Computed values

Crystal & Symmetry & Functional & Result \\
\hline
Sr2Pd3ZnAs4 & P-4m2, tetragonal & r2SCAN & V_zz(Sr) 1.36 ×10²¹ V/m²; EFG asymmetry parameter η at the Sr site 0.97; absolute value of the nuclear quadrupole coupling constant of strontium 10.1 MHz; highest-frequency Sr NQR line 1.54 MHz; V_zz(Zn) -0.06 ×10²¹ V/m²; EFG asymmetry parameter η at the Zn site 0.00 \\
CsBe2VF8 & R-3, rhombohedral & r2SCAN+U & saturation magnetisation μ_0M_s 0.13 T \\